| compound | space group | theory | shear modulus (Hill average) [GPa] | Young's modulus (Hill average) [GPa] | elastic constant C11 [GPa] | elastic constant C12 [GPa] | elastic constant C13 [GPa] | elastic constant C33 [GPa] |
|---|---|---|---|---|---|---|---|---|
| Ga7P2Bi2Sb3 | R3m | SevenNet-l3i5 (machine-learned potential) | 19.50 | 50.78 | 66.02 | 29.06 | 28.04 | 85.15 |